Relaxed structures from a DFT study of B on Ga's site at the Ga core of the 90° Shockley partial in GaSb (F-43m)

They can include metastable forms and reference structures, such as a clean host or a free molecule. Learned potentials proposed many of the starting structures, and made any amorphous part.

The defect in the dipole's cell (BGa287Sb288, charge -2), relaxed in r2SCAN:
576
Lattice="21.2393 -21.3152 0.0118 23.7565 21.3152 -0.032 0 0 17.3492" pbc="T T T"
Sb 22.117 -18.205 0.023
Ga 24.595 -17.306 0.021
Sb 16.963 -14.649 0.014
Sb 24.485 -14.648 0.015
Ga 19.471 -13.754 0.017
Ga 26.952 -13.711 0.009
Sb 11.882 -11.102 0.019
Sb 19.442 -11.088 0.013
Sb 26.922 -11.07 0.004
Ga 21.953 -10.204 0.011
Sb 29.438 -7.553 0
Sb 21.993 -7.543 0.013
Ga 31.935 -6.698 0.019
Ga 9.311 -6.611 0.017
Ga 16.985 -6.64 0.004
Ga 24.504 -6.649 0.01
Sb 17.111 -3.976 0.002
Sb 24.635 -3.989 0.012
Sb 31.987 -4.05 0.015
Sb 9.224 -3.943 0.022
Ga 4.154 -3.097 0.021
Ga 19.667 -3.105 0.01
Ga 27.153 -3.088 0.009
Sb 20.019 -0.459 0.013
Ga 22.539 0.451 0.005
Sb 38.333 3.038 0.006
Sb 8.332 3.12 0.026
Sb 22.841 3.101 0.001
Ga 33.082 3.91 0.031
Ga 25.366 4.009 -0.004
Ga 40.827 3.999 -0.003
Ga 17.918 4.069 0.05
Sb 33.094 6.607 0
Sb 18.065 6.691 0.003
Sb 25.494 6.667 -0.003
Ga 13.148 7.496 0.016
Ga 35.63 7.512 -0.007
Ga 20.549 7.565 -0.003
Ga 28.016 7.553 -0.005
Sb 13.138 10.14 0.016
Sb 20.574 10.205 -0.007
Sb 28.062 10.219 -0.007
Ga 15.617 11.018 0.006
Ga 23.059 11.11 -0.007
Ga 30.579 11.112 -0.005
Sb 15.602 13.644 0.023
Sb 23.028 13.762 -0.013
Sb 30.559 13.781 -0.012
Ga 25.517 14.661 -0.012
Sb 25.419 17.316 -0.018
Ga 20.414 18.178 -0.024
Ga 34.496 -3.272 0.136
Sb 3.789 -0.441 0.112
Ga 8.607 0.439 0.093
Ga 1.25 0.453 0.054
Sb 15.398 3.332 0.229
Ga 14.949 0.711 0.372
Sb 35.004 -0.683 0.534
Ga 12.675 0.715 1.357
Sb 13.233 -3.854 2.009
Sb 37.598 -0.669 1.97
Sb 12.157 3.294 2.028
Ga 13.176 -6.546 2.098
Ga 38.014 -3.281 2.139
Ga 15.862 -3.04 2.15
Ga 26.323 0.457 2.133
Ga 7.038 4.064 2.13
B 14.306 4.152 2.124
Ga 9.417 7.601 2.103
Sb 21.659 17.273 2.144
Ga 24.123 18.189 2.146
Sb 18.365 -18.209 2.194
Ga 20.856 -17.301 2.194
Sb 20.739 -14.645 2.185
Sb 28.19 -14.612 2.159
Ga 15.644 -13.807 2.184
Ga 23.234 -13.754 2.181
Sb 15.648 -11.113 2.174
Sb 23.202 -11.097 2.177
Sb 30.628 -11.086 2.151
Ga 33.126 -10.271 2.169
Ga 10.624 -10.167 2.191
Ga 18.171 -10.208 2.184
Ga 25.694 -10.192 2.178
Sb 33.118 -7.643 2.183
Sb 10.638 -7.465 2.181
Sb 18.215 -7.531 2.191
Sb 25.733 -7.539 2.178
Ga 35.614 -6.859 2.223
Ga 20.747 -6.656 2.184
Ga 28.231 -6.65 2.171
Sb 5.46 -3.965 2.196
Sb 20.882 -3.992 2.192
Sb 28.346 -3.995 2.179
Ga 23.416 -3.092 2.181
Ga 30.853 -3.126 2.201
Ga 7.965 -3.02 2.233
Sb 31.202 -0.478 2.203
Sb 16.413 -0.425 2.246
Sb 23.757 -0.444 2.172
Ga 18.903 0.45 2.207
Ga 42.514 0.453 2.16
Sb 4.604 3.105 2.177
Sb 19.146 3.105 2.173
Sb 26.62 3.111 2.154
Ga 36.915 3.828 2.174
Ga 21.641 4.001 2.173
Ga 29.185 3.976 2.152
Sb 14.345 6.464 2.16
Sb 36.88 6.548 2.159
Sb 21.761 6.656 2.166
Sb 29.284 6.653 2.153
Ga 16.791 7.483 2.168
Ga 31.825 7.532 2.169
Ga 24.259 7.561 2.166
Sb 16.825 10.126 2.175
Sb 24.304 10.22 2.162
Sb 31.86 10.221 2.159
Ga 19.306 11.042 2.159
Ga 26.808 11.118 2.161
Sb 19.287 13.691 2.15
Sb 26.789 13.78 2.159
Ga 21.756 14.619 2.154
Ga 29.297 14.686 2.164
Sb 23.782 20.849 2.165
Sb 35.599 -4.255 2.295
Ga 5.095 0.461 2.264
Sb 34.266 3.028 2.257
Sb 7.683 -0.358 2.427
Ga 33.692 0.421 2.534
Sb 12.644 -0.358 3.864
Sb 15.313 3.226 4.053
Ga 12.075 -2.961 4.223
Ga 10.751 4.12 4.185
Sb 16.942 -14.686 4.349
Sb 24.484 -14.645 4.348
Ga 26.963 -13.745 4.341
Sb 19.437 -11.11 4.347
Sb 26.925 -11.094 4.341
Ga 14.387 -10.167 4.333
Ga 21.949 -10.217 4.346
Ga 29.408 -10.202 4.325
Sb 21.997 -7.556 4.345
Sb 29.43 -7.56 4.34
Sb 14.411 -7.469 4.306
Ga 24.503 -6.649 4.344
Sb 39.239 -4.108 4.326
Sb 24.639 -3.993 4.345
Ga 27.152 -3.088 4.347
Sb 41.265 -0.482 4.283
Sb 27.461 -0.438 4.342
Ga 38.659 0.328 4.309
Ga 1.248 0.455 4.339
Ga 15.114 0.521 4.332
Ga 29.985 0.466 4.349
Sb 38.265 2.996 4.335
Sb 22.855 3.102 4.337
Sb 8.27 3.233 4.298
Ga 17.853 3.998 4.286
Ga 25.382 4.006 4.33
Ga 40.779 3.959 4.324
Sb 18.035 6.641 4.334
Sb 10.653 6.742 4.257
Sb 25.509 6.671 4.328
Ga 13.152 7.523 4.287
Ga 20.524 7.533 4.332
Ga 35.615 7.49 4.333
Ga 28.034 7.564 4.325
Sb 13.139 10.161 4.308
Sb 20.557 10.181 4.329
Sb 28.085 10.238 4.324
Ga 15.625 11.014 4.349
Ga 23.043 11.091 4.329
Ga 30.608 11.149 4.329
Sb 23.012 13.744 4.325
Sb 30.621 13.838 4.325
Ga 18.064 14.573 4.322
Ga 25.501 14.642 4.323
Sb 25.391 17.297 4.318
Ga 20.423 18.188 4.31
Sb 22.128 -18.203 4.356
Ga 24.605 -17.298 4.356
Ga 19.454 -13.777 4.352
Sb 11.879 -11.118 4.355
Ga 31.927 -6.719 4.351
Ga 16.956 -6.608 4.358
Ga 9.39 -6.499 4.358
Sb 31.993 -4.079 4.369
Sb 17.05 -3.933 4.367
Sb 9.415 -3.787 4.36
Ga 4.117 -3.114 4.352
Ga 19.626 -3.086 4.352
Sb 3.76 -0.455 4.358
Sb 19.983 -0.439 4.426
Ga 22.532 0.45 4.362
Sb 30.402 3.106 4.351
Ga 32.993 3.966 4.405
Sb 33.061 6.641 4.362
Sb 15.612 13.632 4.375
Ga 34.462 -3.209 4.452
Sb 34.983 -0.636 4.595
Ga 8.792 0.659 4.701
Ga 11.067 0.659 5.709
Ga 42.51 0.434 6.45
Sb 11.818 3.148 6.374
Ga 14.297 4.02 6.385
Ga 9.423 7.586 6.442
Sb 18.348 -18.224 6.517
Ga 20.843 -17.314 6.521
Sb 20.733 -14.653 6.521
Sb 28.19 -14.613 6.519
Ga 15.63 -13.818 6.511
Ga 23.231 -13.761 6.518
Sb 15.642 -11.124 6.495
Sb 23.197 -11.101 6.516
Sb 30.635 -11.097 6.484
Ga 33.133 -10.279 6.488
Ga 10.62 -10.173 6.522
Ga 18.166 -10.224 6.512
Ga 25.69 -10.195 6.506
Sb 18.218 -7.551 6.507
Sb 33.126 -7.646 6.509
Sb 10.635 -7.473 6.523
Sb 25.726 -7.541 6.513
Ga 20.746 -6.668 6.51
Ga 28.224 -6.649 6.508
Ga 13.168 -6.547 6.492
Sb 5.433 -4 6.509
Sb 20.877 -4.007 6.506
Sb 28.335 -3.996 6.521
Sb 13.214 -3.851 6.478
Ga 38.037 -3.219 6.499
Ga 23.408 -3.105 6.508
Ga 30.838 -3.118 6.528
Ga 7.926 -3.047 6.509
Ga 15.799 -2.963 6.535
Sb 37.565 -0.63 6.506
Sb 23.738 -0.455 6.516
Sb 31.162 -0.475 6.526
Ga 26.245 0.474 6.498
Sb 4.623 3.12 6.503
Sb 19.06 3.099 6.472
Sb 26.595 3.121 6.511
Ga 36.879 3.802 6.514
Ga 21.588 3.983 6.482
Ga 29.145 4.012 6.515
Ga 7.081 4.067 6.499
Sb 36.869 6.529 6.499
Sb 21.748 6.642 6.5
Sb 14.325 6.661 6.484
Sb 29.266 6.676 6.508
Ga 16.816 7.522 6.505
Ga 24.253 7.542 6.497
Ga 31.806 7.552 6.528
Sb 16.845 10.16 6.523
Sb 24.296 10.203 6.495
Sb 31.851 10.233 6.509
Ga 19.326 11.059 6.5
Ga 26.802 11.097 6.494
Sb 19.299 13.701 6.494
Sb 26.776 13.758 6.489
Ga 21.764 14.636 6.493
Ga 29.28 14.656 6.488
Sb 21.667 17.29 6.485
Ga 24.133 18.203 6.49
Sb 23.821 20.866 6.487
Ga 35.612 -6.824 6.551
Sb 35.618 -4.217 6.588
Sb 7.336 -0.431 6.621
Ga 4.859 0.456 6.562
Ga 18.654 0.458 6.574
Sb 34.237 2.98 6.563
Sb 16.038 -0.286 6.693
Ga 33.722 0.323 6.69
Sb 11.073 -0.409 8.212
Sb 14.44 -7.519 8.638
Ga 11.713 -3.002 8.554
Sb 41.367 -0.487 8.635
Ga 38.853 0.367 8.598
Ga 29.913 0.46 8.633
Sb 15.499 3.248 8.636
Ga 10.689 4.098 8.563
Sb 10.645 6.723 8.609
Ga 13.129 7.566 8.649
Sb 22.128 -18.206 8.686
Ga 24.607 -17.307 8.681
Sb 16.947 -14.664 8.681
Sb 24.487 -14.65 8.684
Ga 19.458 -13.763 8.687
Ga 26.953 -13.718 8.677
Sb 11.872 -11.119 8.691
Sb 19.432 -11.096 8.687
Sb 26.924 -11.075 8.675
Ga 14.393 -10.205 8.665
Ga 21.945 -10.21 8.684
Ga 29.415 -10.199 8.653
Sb 29.434 -7.558 8.67
Sb 21.981 -7.55 8.687
Ga 24.491 -6.655 8.682
Ga 31.933 -6.718 8.675
Ga 9.304 -6.619 8.692
Ga 16.973 -6.629 8.669
Sb 31.997 -4.074 8.691
Sb 39.228 -4.12 8.672
Sb 9.215 -3.954 8.695
Sb 17.091 -3.958 8.657
Sb 24.608 -3.998 8.687
Ga 4.155 -3.098 8.694
Ga 19.65 -3.104 8.675
Ga 27.117 -3.092 8.678
Sb 19.991 -0.456 8.67
Sb 27.398 -0.44 8.68
Ga 1.253 0.452 8.72
Ga 22.508 0.455 8.663
Sb 38.301 3.002 8.661
Sb 8.274 3.113 8.662
Sb 22.813 3.104 8.664
Sb 30.379 3.094 8.687
Ga 32.985 3.92 8.721
Ga 25.345 4.007 8.675
Ga 40.796 3.985 8.652
Ga 17.979 4.052 8.671
Sb 33.058 6.61 8.698
Sb 18.063 6.683 8.676
Sb 25.489 6.665 8.675
Ga 35.603 7.489 8.663
Ga 20.547 7.562 8.671
Ga 28.012 7.552 8.681
Sb 13.128 10.189 8.651
Sb 20.576 10.206 8.672
Sb 28.056 10.216 8.673
Ga 15.616 11.044 8.692
Ga 23.062 11.106 8.666
Ga 30.575 11.103 8.683
Sb 15.591 13.673 8.723
Sb 23.028 13.759 8.661
Sb 30.554 13.773 8.668
Ga 18.061 14.566 8.666
Ga 25.518 14.657 8.661
Sb 25.42 17.313 8.655
Ga 20.414 18.172 8.656
Ga 34.484 -3.24 8.762
Sb 3.79 -0.442 8.785
Ga 8.602 0.434 8.76
Sb 34.908 -0.643 8.93
Ga 14.943 0.691 9.005
Ga 12.66 0.668 10.02
Sb 13.229 -3.857 10.681
Sb 37.558 -0.59 10.662
Sb 11.875 3.158 10.703
Sb 18.373 -18.205 10.843
Sb 28.191 -14.614 10.831
Ga 23.236 -13.759 10.85
Sb 15.642 -11.115 10.845
Sb 23.2 -11.102 10.848
Sb 30.633 -11.085 10.819
Ga 33.135 -10.271 10.833
Ga 25.692 -10.204 10.849
Sb 25.721 -7.552 10.848
Sb 33.131 -7.648 10.836
Ga 28.217 -6.667 10.838
Ga 13.173 -6.549 10.77
Sb 28.312 -4.015 10.839
Ga 30.811 -3.153 10.849
Ga 38.029 -3.178 10.826
Ga 15.855 -3.033 10.821
Sb 31.063 -0.495 10.792
Ga 26.189 0.472 10.842
Ga 42.523 0.459 10.808
Sb 4.6 3.106 10.849
Sb 19.128 3.097 10.847
Ga 36.905 3.817 10.826
Ga 7.034 4.062 10.801
Ga 14.285 4.15 10.81
Sb 36.87 6.54 10.825
Sb 21.756 6.651 10.842
Sb 14.351 6.759 10.841
Ga 9.417 7.604 10.773
Ga 16.848 7.558 10.846
Ga 24.254 7.56 10.845
Sb 24.304 10.219 10.839
Ga 19.337 11.08 10.844
Ga 26.807 11.119 10.841
Sb 19.302 13.721 10.842
Sb 26.79 13.782 10.835
Ga 21.771 14.635 10.831
Ga 29.297 14.689 10.841
Sb 21.67 17.284 10.822
Ga 24.133 18.195 10.822
Sb 23.791 20.854 10.834
Ga 20.868 -17.301 10.855
Sb 20.741 -14.646 10.851
Ga 15.637 -13.811 10.853
Ga 10.619 -10.172 10.864
Ga 18.163 -10.202 10.855
Sb 10.635 -7.469 10.854
Sb 18.201 -7.521 10.861
Ga 35.601 -6.768 10.915
Ga 20.735 -6.655 10.856
Sb 5.463 -3.961 10.872
Sb 20.856 -3.991 10.864
Ga 23.386 -3.093 10.853
Ga 7.97 -3.016 10.909
Sb 16.401 -0.414 10.915
Sb 23.663 -0.439 10.865
Ga 18.898 0.443 10.882
Ga 5.097 0.464 10.935
Sb 34.259 2.96 10.894
Sb 26.577 3.116 10.854
Ga 21.624 3.996 10.851
Ga 29.15 3.989 10.866
Sb 29.27 6.659 10.854
Ga 31.821 7.514 10.879
Sb 16.86 10.187 10.855
Sb 31.858 10.208 10.853
Sb 35.586 -4.138 10.969
Ga 33.598 0.331 11.029
Sb 7.686 -0.351 11.101
Sb 12.67 -0.371 12.556
Ga 38.752 0.429 12.843
Ga 12.082 -2.968 12.905
Sb 41.309 -0.465 12.948
Ga 29.896 0.425 12.948
Ga 10.676 4.12 12.9
Sb 10.655 6.747 12.926
Sb 22.131 -18.2 13.031
Ga 24.614 -17.304 13.039
Sb 16.964 -14.658 13.015
Sb 24.478 -14.654 13.022
Ga 19.472 -13.761 13.018
Ga 26.957 -13.765 13.016
Sb 11.878 -11.116 13.026
Sb 19.443 -11.096 13.015
Sb 26.911 -11.119 13.015
Ga 14.389 -10.162 13.005
Ga 21.953 -10.213 13.016
Ga 29.393 -10.242 12.997
Sb 21.991 -7.553 13.016
Sb 29.391 -7.613 13.007
Sb 14.408 -7.463 12.981
Ga 31.896 -6.848 13.012
Ga 24.496 -6.654 13.014
Ga 16.952 -6.594 13.035
Ga 9.392 -6.497 13.033
Sb 31.898 -4.231 13
Sb 39.226 -4.062 13.008
Sb 24.616 -3.998 13.012
Sb 9.418 -3.785 13.038
Ga 4.124 -3.106 13.028
Ga 19.617 -3.083 13.036
Ga 27.124 -3.102 13.006
Sb 3.766 -0.448 13.035
Sb 27.389 -0.449 13.002
Ga 1.252 0.461 13.012
Sb 15.416 3.117 12.998
Sb 22.82 3.107 13.036
Sb 30.42 3.055 13.028
Sb 38.318 3.071 12.984
Sb 8.212 3.235 13.007
Ga 17.906 3.978 13.013
Ga 25.352 4.012 13.026
Ga 40.83 3.994 12.978
Sb 18.032 6.629 13.012
Sb 25.501 6.675 13.014
Ga 20.52 7.526 13.01
Ga 35.622 7.492 13.001
Ga 13.13 7.605 13.008
Ga 28.024 7.574 13.014
Sb 13.125 10.225 13.014
Sb 20.564 10.176 13.006
Sb 28.082 10.245 13.008
Ga 15.625 11.044 13.024
Ga 23.047 11.092 13.007
Ga 30.607 11.154 13.01
Sb 15.609 13.67 13.044
Sb 23.018 13.748 13
Sb 30.621 13.842 13.003
Ga 18.061 14.609 13.007
Ga 25.505 14.647 13
Sb 25.399 17.303 12.994
Ga 20.425 18.197 12.985
Sb 17.037 -3.915 13.052
Ga 34.319 -3.289 13.148
Sb 19.961 -0.435 13.12
Ga 15.152 0.446 13.072
Ga 22.501 0.456 13.073
Ga 33.06 3.859 13.086
Sb 33.086 6.57 13.056
Ga 8.8 0.67 13.375
Sb 33.839 -0.689 13.583
Ga 11.079 0.665 14.383
Sb 31.231 -0.652 14.954
Sb 37.733 -0.493 15.074
Ga 42.528 0.456 15.128
Sb 11.821 3.157 15.052
Ga 9.424 7.588 15.114
Sb 18.356 -18.207 15.193
Ga 20.851 -17.309 15.197
Sb 20.735 -14.649 15.194
Sb 28.189 -14.61 15.203
Ga 15.695 -13.754 15.185
Ga 23.232 -13.764 15.194
Sb 15.672 -11.078 15.17
Sb 23.191 -11.106 15.19
Sb 30.636 -11.095 15.165
Ga 33.137 -10.276 15.216
Ga 10.624 -10.172 15.195
Ga 18.192 -10.196 15.185
Ga 25.683 -10.211 15.18
Sb 25.709 -7.56 15.185
Sb 33.126 -7.643 15.211
Sb 10.637 -7.471 15.198
Sb 18.232 -7.53 15.18
Ga 35.612 -6.803 15.225
Ga 20.759 -6.656 15.186
Ga 28.205 -6.693 15.179
Ga 13.171 -6.545 15.173
Sb 5.437 -3.991 15.186
Sb 20.887 -3.998 15.184
Sb 28.28 -4.048 15.182
Sb 13.215 -3.848 15.168
Ga 30.779 -3.251 15.152
Ga 37.978 -3.162 15.159
Ga 23.418 -3.099 15.189
Ga 7.931 -3.04 15.187
Sb 23.761 -0.451 15.207
Ga 4.866 0.459 15.243
Ga 26.278 0.471 15.199
Sb 4.623 3.123 15.204
Sb 19.053 3.099 15.221
Sb 26.61 3.119 15.184
Ga 14.302 4.016 15.228
Ga 21.578 3.984 15.202
Ga 29.169 3.996 15.171
Ga 37.036 3.965 15.188
Ga 7.083 4.071 15.227
Sb 21.746 6.642 15.181
Sb 36.944 6.641 15.171
Sb 14.325 6.661 15.161
Sb 29.277 6.666 15.179
Ga 16.816 7.52 15.178
Ga 24.247 7.549 15.178
Ga 31.82 7.537 15.192
Sb 16.847 10.157 15.185
Sb 24.296 10.208 15.175
Sb 31.859 10.224 15.178
Ga 19.327 11.059 15.169
Ga 26.8 11.107 15.173
Sb 19.305 13.704 15.16
Sb 26.778 13.767 15.167
Ga 21.769 14.641 15.166
Ga 29.282 14.666 15.163
Sb 21.672 17.297 15.158
Ga 24.139 18.208 15.163
Sb 23.831 20.871 15.161
Sb 35.581 -4.177 15.265
Ga 15.804 -2.977 15.253
Sb 7.347 -0.423 15.299
Ga 18.662 0.456 15.28
Sb 34.514 3.036 15.262
Sb 16.059 -0.305 15.435
Ga 35.272 0.452 15.482
Sb 11.086 -0.373 16.904
Ga 11.719 -2.976 17.242
Ga 14.405 -10.195 17.345
Ga 29.414 -10.197 17.334
Sb 14.447 -7.514 17.317
Sb 39.223 -4.106 17.304
Sb 41.388 -0.473 17.317
Sb 27.59 -0.449 17.3
Ga 30.202 0.443 17.283
Ga 38.883 0.397 17.268
Sb 30.475 3.097 17.315
Ga 10.761 4.106 17.277
Sb 10.643 6.728 17.282
Ga 18.062 14.569 17.321
